* CaRu₂CP (Cmcm): PBEsol N(E) within ~0.2 eV of E_F 0.455 states/eV per atom
* CuRh2Sn2 (Pmma), neutral Rh vacancy (10-fold site), 30-atom cell: r2SCAN mean outward relaxation of the nearest neighbours around the defect -0.044 angstrom, largest displacement magnitude among host-lattice atoms 0.116 angstrom
* AlB₃PAs₃ (Pm): HSE06 theoretical band gap 0.5 eV
* 1T-SiTe₂ (P3̄m1), Re at the Si position (Re_Si), dopant: Re, 11.1%: HSE06 N(E) within ~0.4 eV of E_F 0.349 states/eV per atom
* Ba₂Ca₂As₂O (I4/mmm): DSH theoretical width of the largest electronic gap close to E_F 1.381 eV, theoretical electronic gap between occupied and empty levels 1.381 eV
* Sc₄Zn₃Al(112̄0) surface (R3̄m), 9.4 Å thick layer: r2SCAN N(E) within ~0.2 eV of E_F 0.997 states/eV per atom
* TiSiSb (P4/nmm): PET-OMAD-S (machine-learned potential) bulk modulus B_0 113 GPa
* Ti3S (Cmcm), P substituting for S, 1 in 6: r2SCAN+D3(BJ)-ATM ΔE_sub 0.2 eV
* FeGeOSe (Pca2₁), ultrathin sheet, 1 ML: r2SCAN+rVV10 (remark: not the ground state) average nearest-neighbour interatomic distance 2.097 angstrom, thickness excluding van der Waals radii 5.609 angstrom, a-axis length 5.739 angstrom, b 5.768 angstrom
* RbGeBr₂I (P2₁/m), Te at the I position (Te_I), 1 in every 6 substituted: HSE06 (remark: doubtful: the cells may differ in a second way, such as a distortion that only some of them made, so their differences needn't come from the stated change) theoretical width of the largest electronic gap close to E_F 1.527 eV
* D03 Fe₃Ga: r2SCAN+rVV10 (remark: doubtful: the average over energy may be far from the value at the Fermi level itself, and can even change the other way) N(E) within ~0.4 eV of E_F 0.745 states/eV per atom
* Sr₂Ag(101) surface (I4/mcm), 10.5 Å thick layer: v2-sregTM N(E) within ~0.2 eV of E_F 0.907 states/eV per atom
* Cs₄Fe₂O₅ (C2/c): r2SCAN (remark: not the ground state) a-axis length 7.429 angstrom, b 18.20 angstrom, unit cell dimension c 7.715 angstrom
* NiAgBi₂ (P3̄m1): vdW-DF-cx theoretical band gap 0.0 eV
* InAlPSb(010) surface (Cc), 17.0 Å thick layer: HSE06 CBM depth below vacuum 3.8 eV
* LiNb₃O₈ (P1), neutral missing O atom (V_O) (site 4 of 8), calculated in a cell of 36 atoms: PBEsol (remark: doubtful: it relaxed to a cell whose proportions differ from the given one's by over 8%) total magnetic moment per cell 1.778 μ_B, largest local spin magnetic moment μ_spin 0.187 μ_B
* Pt₃In₄ (R3̄m), neutral interstitial Pt (Ptᵢ), calculated in a cell of 28 atoms: r2SCAN N(E) within ~0.4 eV of E_F 0.396 states/eV per atom
* Y4CTe2 (C2/m), (001) surface, 14.6 Å film: PBEsol N(E) within ~0.2 eV of E_F 0.671 states/eV per atom
* La8Al2Ge (C2/m), (001) surface, 20.1 Å film: r2SCAN specific surface energy 0.9 J m-2
* Mg5Ag5Zn2 (C2/m), Sn substituting for Zn, 1 in 6: r2SCAN+SOC N(E) within ~0.4 eV of E_F 0.284 states/eV per atom
* Sn₃Si₄Ge₇ (R3), C at the Ge position (C_Ge) (site 2 of 3), 1 in every 14 substituted: r2SCAN ΔE_sub 2.1 eV
* Cs2ThCl6 (P-3m1), neutral Cl vacancy, 27-atom cell, from the pure elements: r2SCAN+rVV10 (remark: doubtful: it includes the strain energy of another functional's geometry) ΔE_f 4.8 eV
* PdNi₂InSb (P3m1): optB86b-vdW N(E) within ~0.4 eV of E_F 0.533 states/eV per atom
* MnCu2Ga (P4/mmm): PBEsol+DMFT largest screened d-shell local moment in the paramagnetic phase 3.039 μ_B, maximum short-time (τ = 0) d-shell moment 3.285 μ_B